| Formula | Symmetry | System | Functional | Remark | Conduction-band effective mass [mₑ] | experiment |
|---|---|---|---|---|---|---|
| ordered Hf$_{0.25}$Ti$_{0.75}$O$_{2}$ | Immm | +2.25% biaxial strain in the (001) plane, other dimensions held | PBEsol | doubtful | 1.05 | - |
| Cu2ZnSiSe4 | I-42m | - | PBEsol+U | - | 0.11 | - |
| Lu$_{2}$MgO$_{4}$ | I4/mmm | - | r2SCAN | - | 0.51 | - |
| YSc2InN4 | Pmm2 | +1% biaxial strain in the (001) plane | PBEsol | - | 0.26 | - |
| Pb$_{3}$S$_{3}$Se$_{2}$Zn$_{2}$ | Cm | - | mBJ | - | 0.55 | - |
| O$_{2}$Ti | P6$_{2}$22 | - | PBEsol | - | 1.15 | O2Ti (anatase, I41/amd): electron mass 1 m_e (smallest effective mass, slightly oxygen-deficient) |
| YSc2AlN4 | Cccm | - | r2SCAN | doubtful | 0.29 | - |
| wolframite-type NbO$_{4}$Sc | - | -2% biaxial strain in the (001) plane | PBEsol | - | 1.77 | - |
| AlAs$_{3}$Ga$_{2}$ | Cm | - | PW91 | - | 0.04 | - |
| BiO$_{6}$Pb$_{2}$Ta | Amm2 | +3.38% shear strain between [001] and [100] | PBEsol | - | 0.55 | - |
| KNbO$_{3}$ | Pm$\bar{3}$m | on the lattice of RbNbO3 | vdW-DF-C09 | - | 0.38 | - |
| AlAsGaP | Pmm2 | -0.8% uniaxial strain along [010] | PBEsol | - | 0.31 | - |
| Mg$_{4}$O$_{7}$Zn$_{3}$ | R$\bar{3}$m | R-3m order with 43% unlike pairs | vdW-DF2 | - | 0.30 | - |
| ordered Si$_{2.5}$Ge$_{0.5}$N$_{4}$ | Pm | -1.6% biaxial strain in the (100) plane | AM05 | - | 0.76 | - |
| BaO$_{6}$SrTi$_{2}$ | Pm | - | LDA+U | - | 0.77 | - |
| ordered Sn$_{0.25}$Si$_{0.75}$O$_{2}$ | C2 | - | PBE+rVV10L+U | - | 0.69 | - |
| PtS$_{8}$Zr$_{3}$ | R$\bar{3}$m | -3% biaxial strain in the (11-20) plane, other dimensions held | GFN1-xTB (tight binding) | doubtful | 0.74 | - |
| thortveitite-type As$_{2}$Mg$_{2}$O$_{7}$ | - | -1% uniaxial strain along [100] | r2SCAN | - | 0.42 | - |
| Cl$_{6}$Pb$_{2}$Zn | I4/mmm | - | LDA | - | 0.34 | - |
| O$_{6}$SrTiY$_{2}$ | R32 | - | PBEsol+U | - | 0.94 | - |
| AlH$_{6}$Li$_{3}$ | R$\bar{3}$ | - | PBE | doubtful | 0.67 | - |
| CdO$_{6}$Si$_{2}$Sn | C2/c | - | PBEsol | - | 1.98 | - |
| F$_{6}$SnZn | Pm | - | revPBE+D3 | - | 0.48 | - |
| Ga8SnGeO16 | P-1 | - | PBEsol | - | 0.26 | - |